v2-sregTM run on trigonal NiCu3Al2 (P3m1) (remark: doubtful: a missing or small moment may come from starting with too little spin, or none) finished: density of states within about 0.4 eV of the Fermi energy = 0.519 states/eV per atom
r2SCAN+rVV10 run on Hf6Fe5Ni (C2/m), Co substituting for Fe (site 2 of 3), 1 in 10 (remark: doubtful: the cells may be in different spin or electronic states, so their differences needn't come from the stated change) finished: density of states within about 0.4 eV of the Fermi energy = 0.561 states/eV per atom, net μ_spin per cell = 5.792 μ_B
rVV10 run on hexagonal NbSe2 (P6_3/mmc), substitutional nitrogen on the selenium site (site 1 of 2), x_N = 3.12% (remark: doubtful: the cells may differ in a second way, such as a distortion that only some of them made, so their differences needn't come from the stated change) finished: density of states within about 0.4 eV of the Fermi energy = 0.612 states/eV per atom
r2SCAN+SOC run on BaAg3In4 (P4/mmm) finished: density of states within about 0.4 eV of the Fermi energy = 0.425 states/eV per atom
DFT (r2SCAN) run on IrAgCu6 (P4/mmm), Cd substituting for Ag, 1 in 4 finished: density of states within about 0.4 eV of the Fermi energy = 0.523 states/eV per atom
hybrid DFT (HSE06) run on tetragonal TiW7 (P4/mmm), substitutional vanadium on the titanium site, 1 out of 4 finished: density of states within about 0.4 eV of the Fermi energy = 0.327 states/eV per atom
WC run on hexagonal Zr2Fe3Ge (P6_3/mmc), substitutional silicon on the germanium site, 1 out of 6 finished: density of states within about 0.4 eV of the Fermi energy = 0.686 states/eV per atom, DOS spin polarization near EF = -7.91 %, net μ_spin per cell = 24.24 μ_B, maximum site-projected spin moment = 1.690 μ_B
DFT (r2SCAN) run on triclinic ordered Ta0.5Nb0.5C (P-1), neutral tantalum-site vacancy (site 2 of 2), cell size N_atoms = 32 finished: density of states within about 0.4 eV of the Fermi energy = 0.303 states/eV per atom
HISS run on CrB-type YSi (Cmcm), Pt substituting for Y, 25% Pt finished: density of states within about 0.4 eV of the Fermi energy = 0.390 states/eV per atom
hybrid DFT (HSE06) run on ZrNi8Zn3 (P3m1), neutral Zn vacancy (next to 12 Ni and 4 Zn), 36-atom cell finished: density of states within about 0.4 eV of the Fermi energy = 0.617 states/eV per atom
DFT-PBEsol run on TiAl3-type Pd3In, substitutional rhodium on the palladium site (site 2 of 2), 1 out of 24 finished: density of states within about 0.4 eV of the Fermi energy = 0.684 states/eV per atom
DFT (r2SCAN) run on V2CS (R-3m) finished: density of states within about 0.4 eV of the Fermi energy = 0.664 states/eV per atom
optB88-vdW run on tetragonal Ti2In5 (P4/mbm) finished: density of states within about 0.4 eV of the Fermi energy = 0.688 states/eV per atom
rev-vdW-DF2 run on orthorhombic TaPbS2 (Cmcm) finished: density of states within about 0.4 eV of the Fermi energy = 0.344 states/eV per atom
EV93 run on trigonal Ca3YAl8 (P3m1) finished: density of states within about 0.4 eV of the Fermi energy = 0.516 states/eV per atom
DFT-PBEsol run on tetragonal Ti5B2Se (I4/mcm), neutral hydrogen in an interstitial position, cell size N_atoms = 32 finished: density of states within about 0.4 eV of the Fermi energy = 0.964 states/eV per atom
vdW-DF2 run on hexagonal SrCuP (P-6m2), substitutional rubidium on the strontium site, 1 out of 8 finished: density of states within about 0.4 eV of the Fermi energy = 0.181 states/eV per atom
hybrid DFT (HSE06) run on cubic ZrNi4In (F-43m), substitutional cadmium on the indium site, 1 out of 4 finished: density of states within about 0.4 eV of the Fermi energy = 0.565 states/eV per atom
DFT-PBEsol run on tetragonal HfNi4Si2 (P4_2/mnm) finished: density of states within about 0.4 eV of the Fermi energy = 0.742 states/eV per atom
hybrid DFT (HSE06) run on tetragonal Ca2Pt4CuGe3 (P-4m2), neutral copper on the germanium site (4-fold site), cell size N_atoms = 30 finished: density of states within about 0.4 eV of the Fermi energy = 0.372 states/eV per atom
DFT (r2SCAN) run on Nb2MoSi2 (P4/mbm), Cr substituting for Mo, 1 in 6 finished: density of states within about 0.4 eV of the Fermi energy = 0.581 states/eV per atom, DOS spin polarization near EF = 0.39 %, maximum site-projected spin moment = 2.879 μ_B
MS-PBEl run on rhombohedral Co2Se3 (R-3c) finished: density of states within about 0.4 eV of the Fermi energy = 0.359 states/eV per atom
DFT-PBEsol run on Ti2TaNb8 (C2/m) finished: density of states within about 0.4 eV of the Fermi energy = 1.468 states/eV per atom
r2SCAN+D3(BJ) run on monoclinic HfTaSn2S8 (C2/m), substitutional aluminum on the tin site, 1 out of 4 finished: density of states within about 0.4 eV of the Fermi energy = 0.309 states/eV per atom
BEEF-vdW run on trigonal Mg3Y3AuAgCu (P3) finished: density of states within about 0.4 eV of the Fermi energy = 0.812 states/eV per atom
DFT-PBEsol run on hexagonal Sc4ZnN3 (P6_3/mmc) finished: density of states within about 0.4 eV of the Fermi energy = 0.406 states/eV per atom
DFT (r2SCAN) run on hexagonal Sc4C2SSe (P-6m2), substitutional phosphorus on the carbon site, 1 out of 8 finished: density of states within about 0.4 eV of the Fermi energy = 0.150 states/eV per atom
hybrid DFT (HSE06) run on Y3Cu3AlIn2 (Amm2) finished: density of states within about 0.4 eV of the Fermi energy = 0.381 states/eV per atom
DFT-PBEsol run on tetragonal AgCd2AlO4 (I-42m), substitutional bismuth on the cadmium site, 1 out of 8 finished: density of states within about 0.4 eV of the Fermi energy = 0.058 states/eV per atom
DFT-PBEsol run on Sc2TiMnSi2 (P-4m2) finished: density of states within about 0.4 eV of the Fermi energy = 0.841 states/eV per atom, DOS spin polarization near EF = -4.47 %, maximum site-projected spin moment = 1.375 μ_B
DFT (r2SCAN) run on hexagonal VNi3 (P6_3/mmc) finished: density of states within about 0.4 eV of the Fermi energy = 0.840 states/eV per atom, GH = 104.0 GPa, aggregate Young's modulus Y (VRH) = 272.5 GPa, stiffness matrix element C11 = 416.6 GPa, stiffness matrix element C12 = 169.9 GPa, stiffness matrix element C13 = 137.7 GPa
hybrid DFT (HSE06) run on triclinic Au10Zn2Bi (P-1), substitutional aluminum on the zinc site (site 1 of 2), 1 out of 4 finished: density of states within about 0.4 eV of the Fermi energy = 0.270 states/eV per atom